Computed values

With AM05, we obtain for ScHfTi4 intermetallic (#174) (remark: doubtful: it includes the strain energy of another functional's geometry) a ΔE_mix vs. P-62m ScTi5 and P-62m ScHf5 of 20.55 meV/atom.